Compound & Space group & System & Method & Remark & Result \\
\hline
(11$\bar{2}$0)-oriented Li$_{2}$TaNbO$_{6}$ surface & R$\bar{3}$ & 10.4 Å thick film & PBE & doubtful: the cells may differ in a second way, such as a distortion that only some of them made, so their differences needn't come from the stated change & ionization potential 6.82 eV \\
(100)-oriented ordered AlAs$_{0.4}$Sb$_{0.6}$ surface & I$\bar{4}$m2 & 4.2 Å thick film & LAK & - & calculated smallest direct gap 1.691 eV \\